Calculated properties

Q: What does r2SCAN give for orthorhombic Rh3 Sn5 Y2 (Cmc21)?
A: The colour CIELAB (L*) is 76, the colour CIELAB (a*) is -1, the colour CIELAB (b*) is 1 and the colour CIELAB (C*) is 2.

Q: What does r2SCAN give for CuZnSb2 (Amm2)?
A: The reflectance (450 nm) is 51 %, the reflectance (550 nm) is 62 %, the reflectance (633 nm) is 66 % and the reflectance (650 nm) is 65 %.

Task: estimate the r2SCAN+rVV10 result for C9H7ClF3NO4S (P-1).
Answer: energy above hull 292 meV/atom, cohesive energy 4.77 eV/atom and density 1.88 g/cm³

Task: estimate the r2SCAN result for orthorhombic ordered SrPt3Sb0.5As0.5 (Pmmn).
Answer: states at the Fermi level per eV per atom of its element (Sr 4d) 0.19, states at the Fermi level per eV per atom of its element (Pt 5d) 0.32, states at the Fermi level per eV per atom of its element (Sb 5s) 0.032, states at the Fermi level per eV per atom of its element (Sb 5p) 0.32, states at the Fermi level per eV per atom of its element (As 4s) 0.034 and states at the Fermi level per eV per atom of its element (As 4p) 0.30

Task: estimate the r2SCAN+rVV10 result for trigonal Br6 Cd1 Ho1 Rb1 (P-31c).
Answer: mean electron mass 0.86 m_e

Q: What does r2SCAN+rVV10 give for monoclinic Ge2 Na3 Pa1 Te6 (C2/m)?
A: The electron mass (along a) is 31 m_e and the electron mass (along b) is 32 m_e.

Q: What does r2SCAN shifted to the HSE06 gap + spin-orbit coupling give for tetragonal F1 I1 K1 (I4/mmm)?
A: The refractive index at long wavelengths is 1.88, the electronic permittivity is 3.52, the refractive index at 589 nm is 1.97, the birefringence at long wavelengths is 0.626, the birefringence at 589 nm is 0.775 and the onset of direct absorption at 1 per μm is 2.48 eV.

Task: estimate the r2SCAN+U+rVV10 shifted to the HSE06 gap result for KBaFe2Br8 (P1).
Answer: calculated onset above band gap 0.91 eV, onset of direct absorption at 10 per μm 3.24 eV, direct absorption at 589 nm 0.00 per μm and efficiency of an ideal solar cell 0.5 μm thick by direct absorption 6.2 %